Relaxed structures from a DFT study of Ge on Al's site at the Sb core of the 30° Shockley partial in AlSb (F-43m)

They can include metastable forms and reference structures, such as a clean host or a free molecule. Learned potentials proposed many of the starting structures, and made any amorphous part.

The defect in the dipole's cell (Al287GeSb288, net moment 1 μB), relaxed in r2SCAN:
576
Lattice="23.3494 -21.4254 1.0394 22.1577 21.4254 -0.9375 0 0 17.4789" pbc="T T T"
Sb 13.612 10.247 -0.401
Al 16.154 11.13 -0.263
Al 31.315 11.128 -0.33
Sb 18.729 6.681 -0.213
Sb 26.315 6.677 -0.179
Al 21.258 7.563 -0.177
Al 28.831 7.563 -0.238
Sb 21.232 10.239 -0.19
Sb 28.798 10.243 -0.241
Al 23.756 11.127 -0.184
Sb 16.184 13.812 -0.234
Al 18.723 14.699 -0.155
Al 26.279 14.704 -0.176
Al 18.793 4.007 -0.142
Al 26.388 4.001 -0.12
Sb 23.763 13.803 -0.144
Sb 18.789 17.375 -0.062
Sb 26.312 17.377 -0.091
Al 16.529 0.442 0.044
Al 24.006 0.437 0.037
Al 21.327 18.284 -0.034
Sb 14.056 -0.473 0.099
Al 14.138 -3.148 0.284
Al 29.271 -3.119 0.252
Sb 31.912 -7.563 0.42
Sb 34.464 -3.911 0.415
Ge 11.68 -6.796 0.505
Al 34.444 -6.615 0.523
Sb 11.655 -4.16 0.505
Sb 9.138 -7.62 0.639
Al 6.656 -3.117 0.788
Al 37.024 -3.066 0.911
Sb 6.756 -0.437 0.974
Al 4.29 0.474 1.047
Sb 44.89 -0.461 1.171
Al 42.393 0.448 1.235
Sb 4.613 3.138 1.324
Sb 37.191 -0.406 1.368
Al 7.187 3.994 1.401
Sb 7.242 6.679 1.497
Al 37.578 4.076 1.618
Sb 37.622 6.739 1.658
Al 9.793 7.541 1.696
Sb 12.43 3.056 1.825
Sb 35.071 3.258 1.81
Al 32.585 7.609 1.805
Sb 32.563 10.274 1.839
Al 12.344 11.169 1.759
Al 14.955 3.993 1.949
Sb 14.908 6.674 1.865
Sb 30.092 6.678 1.939
Sb 17.429 10.244 1.934
Al 30.158 4 2.003
Sb 22.527 6.673 2.015
Al 17.443 7.565 1.957
Al 25.048 7.558 2.006
Sb 25.015 10.232 1.996
Al 19.962 11.13 1.992
Al 27.532 11.117 1.956
Sb 19.98 13.807 2.032
Sb 27.534 13.787 1.983
Sb 32.74 -0.454 2.118
Sb 20.076 3.116 2.065
Sb 27.653 3.107 2.068
Al 22.598 3.999 2.079
Al 22.508 14.702 2.051
Sb 22.56 17.377 2.144
Al 25.083 18.29 2.12
Sb 10.383 -0.669 2.165
Sb 25.304 -0.459 2.217
Al 20.236 0.447 2.235
Al 27.814 0.434 2.179
Sb 17.729 -0.445 2.278
Al 12.76 0.418 2.258
Sb 20.399 -18.297 2.397
Al 22.92 -17.392 2.361
Sb 22.992 -14.715 2.443
Al 22.994 -6.687 2.447
Sb 22.93 -4.014 2.372
Al 17.877 -3.113 2.396
Al 25.453 -3.129 2.378
Al 17.975 -13.808 2.506
Al 25.521 -13.824 2.453
Sb 17.981 -11.136 2.533
Sb 25.547 -11.147 2.482
Al 28.081 -10.263 2.53
Al 20.499 -10.248 2.483
Sb 20.472 -7.575 2.464
Sb 28.073 -7.585 2.499
Al 15.439 -6.676 2.526
Sb 15.368 -4.012 2.488
Sb 30.565 -4.013 2.479
Al 33.091 -3.079 2.531
Al 30.606 -6.69 2.58
Al 35.053 0.717 2.618
Sb 33.167 -11.185 2.687
Al 12.926 -10.307 2.653
Sb 12.925 -7.621 2.701
Sb 35.716 -7.557 2.74
Al 10.373 -3.238 2.705
Al 7.881 -6.725 2.876
Sb 7.87 -4.077 2.932
Al 38.265 -6.701 2.98
Sb 38.323 -4.022 3.071
Al 8.179 0.429 3.13
Al 40.885 -3.143 3.171
Sb 3.08 -0.454 3.234
Al 0.587 0.458 3.299
Sb 41.147 -0.473 3.401
Al 38.65 0.398 3.505
Sb 8.49 3.078 3.586
Sb 38.801 3.1 3.752
Al 11.068 3.904 3.938
Sb 11.073 6.611 3.914
Al 36.362 7.617 3.855
Al 33.867 4.177 4.005
Sb 33.828 6.818 3.997
Al 13.607 7.549 4.025
Sb 13.612 10.246 3.969
Al 31.303 11.133 4.047
Al 28.83 7.563 4.13
Sb 28.794 10.236 4.129
Al 16.151 11.135 4.108
Sb 16.174 13.82 4.14
Sb 16.256 3.109 4.173
Sb 31.425 3.106 4.175
Al 18.789 4.001 4.231
Al 26.385 3.996 4.247
Sb 18.724 6.676 4.157
Sb 26.317 6.671 4.188
Al 21.254 7.561 4.193
Sb 21.231 10.237 4.178
Al 23.756 11.127 4.185
Sb 23.771 13.804 4.221
Al 18.714 14.7 4.219
Al 26.292 14.701 4.191
Al 31.521 0.409 4.328
Sb 23.874 3.108 4.272
Sb 18.77 17.377 4.321
Sb 26.328 17.378 4.28
Al 21.306 18.284 4.342
Sb 21.536 -0.453 4.409
Sb 29.021 -0.462 4.409
Al 16.423 0.445 4.444
Al 24.04 0.437 4.391
Sb 24.163 -18.289 4.54
Al 21.66 -3.123 4.546
Sb 13.903 -0.464 4.544
Al 19.144 -17.401 4.598
Al 26.703 -17.387 4.553
Sb 26.781 -14.71 4.642
Al 21.733 -13.824 4.635
Sb 24.259 -7.581 4.641
Al 19.202 -6.686 4.643
Sb 19.148 -4.016 4.577
Sb 26.732 -4.025 4.586
Al 29.257 -3.124 4.628
Sb 19.214 -14.72 4.674
Al 29.324 -13.83 4.709
Sb 21.751 -11.146 4.665
Sb 29.36 -11.146 4.729
Al 16.721 -10.253 4.724
Al 24.277 -10.256 4.663
Sb 16.682 -7.583 4.709
Al 26.789 -6.698 4.67
Al 14.101 -3.128 4.677
Sb 14.209 -11.144 4.82
Al 31.901 -10.256 4.847
Sb 31.916 -7.56 4.789
Sb 34.482 -3.909 4.78
Al 11.615 -6.693 4.899
Al 34.451 -6.615 4.889
Sb 11.606 -4.022 4.916
Sb 9.129 -7.626 5.027
Al 6.686 -3.143 5.164
Al 35.112 0.717 5.233
Al 37.064 -3.1 5.259
Sb 6.9 -0.465 5.309
Al 4.395 0.461 5.404
Sb 44.818 -0.459 5.563
Al 42.32 0.45 5.64
Sb 37.425 -0.473 5.716
Sb 4.628 3.133 5.689
Al 7.19 4.004 5.755
Sb 7.245 6.686 5.859
Al 37.602 4.084 5.952
Sb 37.626 6.748 6.019
Sb 35.114 3.235 6.133
Al 9.795 7.545 6.061
Al 12.344 11.172 6.128
Sb 12.397 3.045 6.21
Sb 14.898 6.661 6.239
Al 32.577 7.624 6.209
Sb 32.565 10.282 6.219
Al 14.942 3.976 6.325
Al 30.147 4.004 6.341
Sb 30.086 6.681 6.308
Al 17.437 7.557 6.327
Sb 17.427 10.237 6.301
Al 27.527 11.111 6.326
Sb 20.085 3.116 6.431
Sb 27.644 3.106 6.438
Al 22.604 3.999 6.447
Sb 22.529 6.672 6.383
Al 25.049 7.555 6.373
Sb 25.011 10.228 6.365
Al 19.961 11.124 6.36
Sb 19.983 13.801 6.396
Sb 27.515 13.78 6.367
Al 22.51 14.698 6.415
Sb 32.959 -0.393 6.472
Sb 22.56 17.374 6.505
Al 25.08 18.289 6.481
Sb 17.776 -0.455 6.591
Sb 25.274 -0.464 6.605
Al 20.271 0.448 6.574
Al 27.772 0.433 6.579
Al 22.906 -17.389 6.735
Sb 22.926 -4.017 6.745
Sb 20.381 -18.295 6.772
Sb 22.985 -14.712 6.814
Al 25.515 -13.816 6.825
Sb 20.462 -7.575 6.833
Al 22.985 -6.69 6.817
Sb 15.388 -4.036 6.835
Sb 30.589 -3.99 6.843
Al 17.887 -3.124 6.755
Al 25.447 -3.133 6.751
Al 12.661 0.422 6.77
Al 17.977 -13.802 6.871
Sb 17.977 -11.131 6.903
Sb 25.547 -11.139 6.852
Al 28.083 -10.255 6.902
Al 20.495 -10.247 6.854
Sb 28.081 -7.574 6.869
Al 15.43 -6.705 6.904
Al 30.618 -6.674 6.947
Al 33.122 -3.043 6.889
Al 12.935 -10.302 7.017
Sb 12.935 -7.646 7.006
Sb 33.167 -11.182 7.056
Sb 35.712 -7.555 7.112
Al 7.863 -6.759 7.233
Al 10.371 -3.272 7.196
Sb 7.862 -4.103 7.323
Al 38.259 -6.697 7.361
Sb 38.303 -4.016 7.468
Al 40.862 -3.132 7.554
Sb 3.094 -0.453 7.556
Al 0.604 0.461 7.632
Al 7.99 0.483 7.585
Sb 10.368 -0.657 7.796
Sb 41.049 -0.454 7.821
Al 38.546 0.478 7.963
Sb 8.459 3.112 7.964
Sb 38.78 3.155 8.136
Al 36.363 7.608 8.228
Al 11.056 3.922 8.321
Al 33.865 4.053 8.348
Sb 11.065 6.623 8.286
Sb 13.612 10.248 8.338
Sb 33.852 6.725 8.355
Al 13.604 7.553 8.396
Al 31.29 11.139 8.411
Sb 16.278 3.113 8.538
Sb 31.389 3.132 8.533
Sb 18.731 6.684 8.525
Al 28.823 7.552 8.502
Sb 21.23 10.238 8.549
Sb 28.789 10.225 8.499
Al 16.154 11.13 8.476
Sb 16.184 13.812 8.505
Al 31.605 0.468 8.615
Sb 23.873 3.106 8.645
Al 18.802 4.011 8.596
Al 26.386 3.996 8.619
Sb 26.309 6.668 8.56
Al 21.259 7.564 8.562
Al 23.753 11.125 8.555
Sb 23.755 13.8 8.596
Al 18.723 14.698 8.584
Al 26.271 14.694 8.564
Sb 26.298 17.368 8.649
Sb 29.097 -0.453 8.744
Sb 18.784 17.374 8.678
Al 21.32 18.283 8.708
Sb 14.117 -0.486 8.845
Sb 21.505 -0.453 8.791
Al 24.012 0.434 8.775
Al 16.574 0.456 8.775
Sb 24.168 -18.288 8.903
Al 26.706 -17.386 8.916
Al 21.654 -3.123 8.918
Al 19.141 -17.391 8.977
Sb 19.209 -14.712 9.047
Sb 26.782 -14.709 9.005
Al 21.729 -13.819 9.007
Sb 21.751 -11.142 9.036
Al 24.277 -10.253 9.034
Sb 24.259 -7.577 9.01
Al 19.2 -6.688 9.021
Al 26.791 -6.692 9.038
Sb 19.142 -4.016 8.95
Sb 26.741 -4.017 8.953
Al 14.143 -3.163 9.028
Al 29.27 -3.12 8.991
Al 29.326 -13.835 9.078
Sb 29.36 -11.149 9.098
Al 16.71 -10.257 9.098
Sb 16.685 -7.586 9.088
Sb 14.196 -11.149 9.197
Al 31.899 -10.257 9.216
Sb 31.912 -7.561 9.16
Al 11.684 -6.861 9.239
Sb 11.713 -4.234 9.243
Sb 34.464 -3.91 9.155
Al 34.444 -6.614 9.262
Sb 9.138 -7.632 9.386
Al 6.643 -3.143 9.524
Al 37.024 -3.065 9.65
Sb 6.698 -0.454 9.704
Al 4.245 0.485 9.797
Sb 44.876 -0.462 9.915
Al 42.383 0.449 9.976
Sb 37.192 -0.405 10.107
Sb 4.606 3.143 10.065
Al 7.178 4.008 10.146
Sb 7.238 6.689 10.239
Al 37.576 4.082 10.36
Sb 37.617 6.747 10.402
Al 9.79 7.547 10.438
Sb 35.07 3.258 10.549
Al 32.583 7.614 10.543
Al 12.344 11.171 10.499
Sb 12.443 3.074 10.559
Sb 14.913 6.682 10.604
Sb 32.567 10.275 10.569
Sb 10.438 -0.664 10.745
Al 14.971 4.004 10.687
Al 30.157 3.999 10.743
Sb 30.092 6.676 10.677
Al 17.449 7.569 10.697
Al 25.047 7.558 10.745
Sb 17.431 10.247 10.674
Sb 25.013 10.231 10.736
Al 19.964 11.131 10.732
Al 27.529 11.117 10.69
Sb 27.522 13.787 10.729
Sb 20.081 3.116 10.803
Sb 27.652 3.106 10.808
Al 22.601 4 10.818
Sb 22.528 6.673 10.755
Sb 19.981 13.808 10.773
Al 22.509 14.7 10.793
Sb 32.74 -0.454 10.858
Al 27.814 0.433 10.92
Sb 22.555 17.375 10.884
Al 25.076 18.286 10.859
Sb 25.304 -0.46 10.959
Sb 17.756 -0.45 11.008
Al 12.829 0.446 10.965
Al 20.256 0.449 10.971
Sb 20.394 -18.295 11.137
Al 22.915 -17.389 11.102
Sb 22.931 -4.015 11.113
Al 17.888 -3.12 11.132
Al 25.453 -3.13 11.119
Sb 22.989 -14.712 11.182
Al 17.971 -13.805 11.248
Al 25.518 -13.822 11.195
Sb 25.545 -11.144 11.222
Al 20.494 -10.247 11.225
Sb 20.466 -7.575 11.207
Sb 28.071 -7.583 11.239
Al 22.989 -6.688 11.189
Sb 15.389 -4.034 11.22
Sb 30.564 -4.012 11.219
Sb 17.975 -11.133 11.274
Al 28.079 -10.261 11.272
Al 15.426 -6.704 11.281
Al 30.605 -6.69 11.32
Al 33.09 -3.078 11.271
Sb 33.166 -11.18 11.427
Al 12.935 -10.3 11.409
Sb 12.933 -7.642 11.446
Al 10.4 -3.276 11.351
Al 35.054 0.718 11.358
Sb 35.716 -7.556 11.479
Al 7.87 -6.745 11.577
Al 38.266 -6.701 11.719
Sb 7.887 -4.086 11.655
Sb 38.322 -4.022 11.81
Al 8.166 0.45 11.78
Al 40.884 -3.144 11.912
Sb 3.06 -0.458 11.981
Al 0.572 0.46 12.042
Sb 41.144 -0.474 12.144
Al 38.649 0.398 12.246
Sb 8.505 3.081 12.313
Sb 38.8 3.1 12.491
Al 36.362 7.618 12.608
Al 11.084 3.912 12.681
Al 33.867 4.176 12.745
Sb 11.076 6.616 12.651
Sb 33.828 6.817 12.735
Sb 13.613 10.249 12.709
Al 13.61 7.553 12.766
Al 16.152 11.137 12.848
Al 31.302 11.135 12.769
Sb 16.265 3.115 12.912
Sb 31.425 3.106 12.915
Sb 18.728 6.68 12.897
Sb 26.318 6.671 12.927
Al 21.257 7.563 12.933
Al 28.83 7.564 12.866
Sb 21.234 10.239 12.918
Sb 28.794 10.237 12.864
Al 23.758 11.129 12.925
Sb 16.175 13.821 12.88
Al 26.297 14.704 12.935
Sb 23.875 3.109 13.013
Al 18.796 4.005 12.969
Al 26.386 3.996 12.986
Sb 23.775 13.806 12.967
Al 18.715 14.701 12.96
Sb 26.337 17.38 13.012
Al 24.04 0.438 13.134
Al 31.52 0.409 13.068
Sb 18.771 17.377 13.061
Al 21.307 18.283 13.084
Sb 13.94 -0.466 13.24
Sb 21.536 -0.452 13.155
Sb 29.021 -0.462 13.15
Al 16.448 0.451 13.159
Sb 24.161 -18.288 13.28
Al 19.143 -17.4 13.34
Al 26.7 -17.385 13.297
Sb 19.151 -4.016 13.32
Sb 26.731 -4.024 13.327
Al 21.663 -3.122 13.288
Sb 19.213 -14.719 13.414
Sb 26.779 -14.709 13.382
Al 21.732 -13.823 13.376
Sb 21.751 -11.145 13.405
Al 24.276 -10.256 13.404
Sb 24.259 -7.58 13.381
Al 19.204 -6.686 13.395
Al 26.789 -6.698 13.41
Al 14.111 -3.133 13.385
Al 29.257 -3.124 13.369
Al 29.322 -13.829 13.455
Sb 29.36 -11.145 13.47
Al 16.721 -10.252 13.472
Sb 16.685 -7.583 13.462
Sb 31.916 -7.56 13.529
Sb 34.482 -3.909 13.52
Sb 14.209 -11.143 13.576
Al 31.901 -10.255 13.588
Al 11.617 -6.695 13.594
Al 34.451 -6.615 13.629
Sb 11.614 -4.025 13.595
Sb 9.13 -7.623 13.743
Al 6.697 -3.138 13.877
Al 37.064 -3.1 14
Sb 6.938 -0.461 14.001
Al 35.112 0.716 13.973
Al 4.421 0.458 14.118
Sb 44.818 -0.46 14.31
Al 42.32 0.449 14.384
Sb 4.636 3.129 14.423
Sb 37.425 -0.474 14.458
Al 7.202 3.99 14.499
Sb 7.25 6.676 14.597
Al 37.604 4.078 14.695
Sb 37.63 6.741 14.763
Al 9.798 7.542 14.804
Sb 12.412 3.05 14.94
Sb 35.114 3.234 14.873
Al 32.578 7.617 14.947
Sb 32.559 10.279 14.947
Al 12.344 11.172 14.869
Sb 14.904 6.667 14.978
Sb 30.085 6.683 15.047
Sb 17.429 10.24 15.041
Al 14.948 3.982 15.064
Al 30.147 4.005 15.081
Sb 22.531 6.674 15.124
Al 17.44 7.561 15.066
Al 25.051 7.558 15.112
Sb 25.016 10.232 15.106
Al 19.963 11.127 15.1
Al 27.533 11.115 15.06
Sb 19.985 13.803 15.137
Sb 27.533 13.785 15.114
Sb 32.959 -0.394 15.211
Sb 20.083 3.117 15.173
Sb 27.643 3.108 15.178
Al 22.604 4.001 15.188
Al 22.513 14.701 15.157
Sb 22.57 17.377 15.244
Al 25.094 18.293 15.217
Sb 25.272 -0.462 15.348
Sb 17.759 -0.448 15.336
Al 20.259 0.449 15.316
Al 27.771 0.434 15.32
Al 12.653 0.411 15.42
Sb 20.383 -18.296 15.511
Al 22.907 -17.39 15.476
Sb 22.926 -4.016 15.488
Al 17.886 -3.116 15.492
Al 25.447 -3.131 15.492
Sb 22.987 -14.713 15.554
Al 17.98 -13.805 15.614
Al 25.516 -13.817 15.566
Sb 17.982 -11.133 15.645
Sb 25.548 -11.14 15.592
Al 28.084 -10.255 15.644
Al 20.499 -10.247 15.596
Sb 20.47 -7.574 15.578
Sb 28.082 -7.574 15.609
Al 22.992 -6.688 15.56
Sb 15.379 -4.02 15.569
Sb 30.59 -3.99 15.583
Al 33.122 -3.044 15.629
Al 15.443 -6.681 15.658
Al 30.618 -6.674 15.687
Sb 33.168 -11.185 15.796
Al 12.924 -10.309 15.774
Sb 12.92 -7.627 15.753
Al 10.362 -3.242 15.837
Sb 35.711 -7.555 15.852
Al 7.877 -6.729 15.934
Al 38.258 -6.697 16.101
Sb 7.863 -4.082 16.052
Sb 38.304 -4.016 16.208
Al 40.864 -3.134 16.294
Sb 10.431 -0.665 16.345
Sb 3.124 -0.451 16.284
Al 8.061 0.449 16.294
Al 0.626 0.458 16.367
Sb 41.052 -0.457 16.564
Al 38.547 0.474 16.705
Sb 8.474 3.09 16.7
Sb 38.784 3.149 16.876
Sb 11.069 6.612 17.024
Al 36.364 7.6 16.967
Al 11.062 3.907 17.057
Al 33.866 4.051 17.087
Sb 33.852 6.725 17.094
Al 13.604 7.551 17.135
Sb 16.269 3.106 17.281
Sb 31.389 3.133 17.273
Al 31.606 0.469 17.354
Sb 23.874 3.11 17.385
Sb 29.098 -0.452 17.483
Sb 21.495 -0.449 17.534
Sb 24.175 -18.29 17.641
Al 19.144 -17.395 17.717
Al 26.714 -17.391 17.654
Sb 26.786 -14.713 17.743
Al 21.733 -13.822 17.748
Sb 24.265 -7.577 17.75
Sb 19.134 -4.009 17.691
Sb 26.742 -4.016 17.693
Al 21.65 -3.119 17.659
Sb 19.214 -14.716 17.786
Al 29.331 -13.841 17.816
Sb 29.362 -11.154 17.837
Sb 21.756 -11.144 17.775
Al 16.719 -10.257 17.838
Al 24.281 -10.253 17.774
Sb 16.693 -7.583 17.828
Al 19.209 -6.68 17.76
Al 26.795 -6.692 17.778
Sb 14.204 -11.151 17.937
Al 31.901 -10.259 17.955
